Computed values

At the PBEsol on r2SCAN geometries level, nickel diffusion by exchange with a vacancy in ruthenium monosilicide in Pm-3m (on the Ru sublattice, in a pair with one Ru vacancy) (remark: the same calculation in r2SCAN missed its lab check; an upper bound) shows an activation energy of diffusion at a fixed vacancy concentration of 3.37 eV.